crystal	case	theory	remark	result
acetylacetone (enol) adsorbed on AlN(0001), with NH2 on three in four of the top Al atoms and NH3 on the rest	coverage 1.00 per nm², intact	r2SCAN+rVV10	the slab has an unscreened polarization field	minimum nonbonded H(ads)···H(surf) distance 2.22 Å
SiMe3(OH) adsorbed on Si(111), with one H on each top Si atom	intact molecule, surface coverage 0.87 nm^-2	r2SCAN+rVV10	-	minimum nonbonded H(ads)···H(surf) distance 2.07 Å; largest Si-C bond length change upon adsorption 0.011 Å
Hf(MeCp)2Me(OMe) adsorbed on TiN(111), with a full layer of NH in the places of the next N	intact molecule, surface coverage 0.68 nm^-2	r2SCAN+rVV10	an idealized termination	minimum nonbonded H(ads)···H(surf) distance 1.95 Å; largest Hf-C bond length change upon adsorption 0.027 Å; largest Hf-O bond length change upon adsorption 0.015 Å
HexSH adsorbed on diamond(100)-(2×1), with one H on each dimer atom	intact molecule, surface coverage 0.99 nm^-2	r2SCAN+rVV10	-	minimum nonbonded H(ads)···H(surf) distance 2.13 Å
imidazole adsorbed on Si0.5Ge0.5(100)-(2×1), with one H on each dimer atom	intact molecule, surface coverage 0.82 nm^-2	r2SCAN+rVV10	one random arrangement of the alloy	minimum nonbonded H(ads)···H(surf) distance 1.97 Å
C2H6 adsorbed on α-cristobalite SiO2(101) with 4.9 Si-CH3 per nm²	coverage 0.61 per nm², intact	r2SCAN+rVV10	-	minimum nonbonded H(ads)···H(surf) distance 2.29 Å; largest C-H bond length change upon adsorption 0.002 Å; largest change in C-C bond length on adsorption 0.000 Å
SiHCl3/β-Si3N4(0001) with 6.0 OH and 6.0 NH per nm²	intact molecule, surface coverage 0.67 nm^-2	r2SCAN+rVV10	the surface is metastable, as it has a lower form	minimum nonbonded H(ads)···H(surf) distance 2.15 Å; largest Si-Cl bond length change upon adsorption -0.002 Å; largest Si-H bond length change upon adsorption 0.001 Å
butane adsorbed on hydroxylated α-Al2O3(0001), with 15.3 bridging OH per nm²	coverage 0.73 per nm², intact	r2SCAN+rVV10	-	minimum nonbonded H(ads)···H(surf) distance 2.03 Å